PET-OMAD-S (machine-learned potential) run on monoclinic AlGaO3, (001) surface plane, 11.0 Å thick film finished: E_surf = 2.09 J/m^2
PW91 run on alpha-cristobalite SiO2 [P41212], (001) surface, 5.3 Å film (remark: doubtful: it includes the strain energy of another functional's geometry) finished: E_surf = 1.94 J/m^2; vs lab value: SiO2 (amorphous): mean surface energy 0.27 J/m² (surface enthalpy)
PET-MAD-S 1.6 (machine-learned potential) run on monoclinic HfGeO4 [P2/c, #13], (001) surface plane, 9.9 Å thick film finished: E_surf = 1.25 J/m^2
PBE run on orthorhombic ordered Zr0.5Ti0.5Si [Pmn21, #31], (010) surface plane, 20.3 Å thick film finished: E_surf = 2.41 J/m^2
MEAM (force field) run on L12 Fe3Ni [Pm-3m], (111) surface, 4.0 Å film finished: E_surf = 1.98 J/m^2
PBEsol run on B1 HfN, (001) surface plane, 13.6 Å thick film finished: E_surf = 1.71 J/m^2
LDA run on cubic LiI, (110) surface plane, 6.3 Å thick film (remark: doubtful: it includes the strain energy of another functional's geometry) finished: E_surf = 0.34 J/m^2
PBE run on tetragonal AgLaOS [P4/nmm, #129], (100) surface plane, 16.4 Å thick film finished: E_surf = 0.78 J/m^2
PBEsol run on tetragonal In3P2Sb [I-4m2, #119], (100) surface plane, 4.4 Å thick film (remark: doubtful: it includes the strain energy of another functional's geometry) finished: E_surf = 0.46 J/m^2
PBEsol run on trigonal In3Ag2 [P-3m1, #164], (0001) surface plane, 17.5 Å thick film finished: E_surf = 0.49 J/m^2
PET-OMat-S (machine-learned potential) run on tetragonal HfSiS [P4/nmm, #129], (100) surface plane, 7.0 Å thick film finished: E_surf = 1.49 J/m^2
WC run on δ-TiN, (110) surface plane, 4.5 Å thick film (remark: doubtful: it includes the strain energy of another functional's geometry) finished: E_surf = 3.12 J/m^2